At the r2SCAN+rVV10 level, a 6-atom W cluster on θ-TaN(0001), with a full layer of NH in the places of the next N (unreacted with the surface) (remark: this method missed its lab check; a larger cell may hold a lower, longer shape; rests on an intact structure that is metastable against reacting with the surface; the program warned about an electronic state; the slab's magnetism may be an artefact; an idealized termination) shows an energy of the heaped or upright form less the flat-lying form of -5.14 eV. According to rev-vdW-DF2, the α-Al₂O₃(0001)-supported Zn_6 cluster (bare support) (unreacted with the surface) (remark: the same calculation in r2SCAN+rVV10 missed its lab check; the flat form isn't level) has an energy of the heaped or upright form less the flat-lying form of 0.27 eV. According to PBEsol, Co_5 on unpassivated Si(100) p(2×2) (buckled-dimer reconstruction) (unreacted with the surface) (remark: the same calculation in r2SCAN+rVV10 missed its lab check; an atom lies within the surface; rests on an intact structure that is metastable against reacting with the surface; its magnetic state differs between methods; the flat form isn't level) has an energy of the heaped or upright form less the flat-lying form of -0.10 eV. At the RPBE level, a 3-atom Pt cluster on bare TiN(100) (unreacted with the surface) (remark: the same calculation in r2SCAN+rVV10 missed its lab check) shows an energy of the heaped or upright form less the flat-lying form of -0.02 eV. At the PBEsol level, a 5-atom Re cluster on monolayer WSe2 (unreacted with the surface) (remark: the same calculation in r2SCAN+rVV10 missed its lab check) shows an energy of the heaped or upright form less the flat-lying form of -2.16 eV. At the r2SCAN+rVV10 level, a 3-atom Co cluster on Cu(111) (unreacted with the surface) (remark: this method missed its lab check) shows an energy of the heaped or upright form less the flat-lying form of 1.21 eV. At the r2SCAN+rVV10 level, Ni_3 cluster on monolayer WS₂ (unreacted with the surface) (remark: this method missed its lab check) shows an energy of the heaped or upright form less the flat-lying form of 0.88 eV. According to PBEsol, Ta6 on S-deficient monolayer MoS₂ (freestanding, one S vacancy per 16 top S sites) (unreacted with the surface) (remark: the same calculation in r2SCAN+rVV10 missed its lab check; rests on an intact structure that is metastable against reacting with the surface; the flat form isn't level) has an energy of the heaped or upright form less the flat-lying form of -1.70 eV. At the rev-vdW-DF2 level, Pt_5/MgO(100) (clean surface) (unreacted with the surface) (remark: the same calculation in r2SCAN+rVV10 missed its lab check; the flat form may be barely stable, or a saddle) shows an energy of the heaped or upright form less the flat-lying form of -2.10 eV. According to rev-vdW-DF2, a 5-atom Au cluster on α-cristobalite SiO2(101) with 4.9 F per nm² (unreacted with the surface) (remark: the same calculation in r2SCAN+rVV10 missed its lab check; the flat form isn't level) has an energy of the heaped or upright form less the flat-lying form of 0.02 eV. According to PBEsol, a 4-atom Ag nanocluster on Ru(0001) with O occupying 25% of the hcp hollows in a (2×2) superstructure (unreacted with the surface) (remark: the same calculation in r2SCAN+rVV10 missed its lab check) has an energy of the heaped or upright form less the flat-lying form of 0.21 eV. According to RPBE, adsorbed Cu cluster of size n = 6 on Pt(111) (unreacted with the surface) (remark: the same calculation in r2SCAN+rVV10 missed its lab check) has an energy of the heaped or upright form less the flat-lying form of 0.60 eV. According to PBEsol, the α-MoO₃(010)-supported Ru_2 cluster (bare support) (unreacted with the surface) (remark: the same calculation in r2SCAN+rVV10 missed its lab check; may include a change of the surface itself; an atom lies within the surface) has an energy of the heaped or upright form less the flat-lying form of 0.27 eV. According to PBEsol, Pt_4/AlN(101̄0) (clean surface) (unreacted with the surface) (remark: the same calculation in r2SCAN+rVV10 missed its lab check; a larger cell may hold a lower, longer shape) has an energy of the heaped or upright form less the flat-lying form of 0.41 eV. According to r2SCAN+rVV10, adsorbed Nb cluster of size n = 4 on W(110) (unreacted with the surface) (remark: this method missed its lab check) has an energy of the heaped or upright form less the flat-lying form of 2.69 eV. According to RPBE, adsorbed Sn cluster of size n = 5 on Mo(110) (unreacted with the surface) (remark: the same calculation in r2SCAN+rVV10 missed its lab check) has an energy of the heaped or upright form less the flat-lying form of 1.04 eV. According to r2SCAN+rVV10, graphene-supported Mg_6 cluster (unreacted with the surface) (remark: this method missed its lab check; a larger cell may hold a lower, longer shape; the flat form may be barely stable, or a saddle) has an energy of the heaped or upright form less the flat-lying form of -0.51 eV. At the RPBE level, Rh_3/RuO₂(110) (clean surface) (unreacted with the surface) (remark: the same calculation in r2SCAN+rVV10 missed its lab check; the slab's magnetism may be an artefact; its magnetic state differs between methods) shows an energy of the heaped or upright form less the flat-lying form of 0.72 eV. At the rev-vdW-DF2 level, a 5-atom Au cluster on bare monoclinic HfO2(-111) (unreacted with the surface) (remark: the same calculation in r2SCAN+rVV10 missed its lab check; rests on an intact structure that is metastable against reacting with the surface) shows an energy of the heaped or upright form less the flat-lying form of -0.06 eV. At the PBEsol level, Rh_5 cluster on monolayer MoSe₂ (unreacted with the surface) (remark: the same calculation in r2SCAN+rVV10 missed its lab check; the flat form isn't level) shows an energy of the heaped or upright form less the flat-lying form of -0.73 eV. According to rev-vdW-DF2, a 6-atom Ir cluster on the β-Si₃N₄(101̄0) surface with NH₂ and NH groups at 4.5 and 4.5 per nm², respectively (unreacted with the surface) (remark: the same calculation in r2SCAN+rVV10 missed its lab check; may include a change of the surface itself; an atom lies within the surface; the flat form isn't level) has an energy of the heaped or upright form less the flat-lying form of -0.30 eV.